Calculated properties

[r²SCAN] Lu2C (lutetium carbide) (R-3m, rhombohedral), in the Y2C lattice: electronic density of states near the Fermi level (within about 0.2 eV) = 0.590 states/eV per atom, mean magnitude of the group velocity on the Fermi surface = 2.410 10⁵ m/s, Hill shear modulus = 33.93 GPa, VRH-averaged elastic modulus E = 81.74 GPa, single-crystal elastic constant C11 = 147.4 GPa, single-crystal elastic constant C12 = 29.38 GPa
[MACE-MPA-0 (machine-learned potential)] YNi3Si2 (yttrium nickel silicide) (P6/mmm, hexagonal): B_0 = 142 GPa
[MACE-MPA-0 (machine-learned potential)] Mg2AlBiO6 (magnesium aluminum bismuth oxide) (R3, rhombohedral): V/N = 11 Å3/atom
[r²SCAN] Mn-Pd-Ni compound MnPdNi (C2/m, monoclinic), pressurized to 2.5 GPa: magnetization M = 1.6 μB/atom
[r²SCAN] TaOsAgO6 (tantalum osmium silver oxide) (P312, trigonal), -2% (0001) biaxial strain: strain component in the direction normal to (0001) = 2.431 %
[rVV10] 1T-PtS2 (P-3m1, trigonal), shear strain of +6.75% between the [11-20] and [0001] directions (remark: doubtful: the gap is so narrow that the bands may be inverted): m_h* (harmonic average over directions) = 0.710 m_e
[r²SCAN] NaLiZnTe2 (sodium lithium zinc telluride) (P3m1, trigonal), +3% (0001) biaxial strain: m_h* (harmonic average over directions) = 0.450 m_e, E(ε) − E(0) = 9.682 meV/atom, average in-plane stress (tensile positive) = 1.907 GPa
[HSE] Mg2 O7 Sb2 (P-1, triclinic): theoretical E_gap = 3.6 eV
[revTPSS] 1T-PtTe2: electronic density of states near the Fermi level (within about 0.2 eV) = 0.424 states/eV per atom, mean magnitude of the group velocity on the Fermi surface = 5.302 10⁵ m/s
[r²SCAN] ordered Cd0.5Hg0.25Zn0.25Se (Pm, monoclinic): electron effective mass = 0.07 m_e
[WC] As1 B1 P1 Sb1 (R3m, rhombohedral): V/N = 19 Å3/atom
[GGA-PBEsol] ZnS (zinc sulfide) (P3m1, trigonal): theoretical E_gap = 2.1 eV; vs observed: ZnS (zinc blende, F-43m): band gap 3.68 eV (direct, bulk)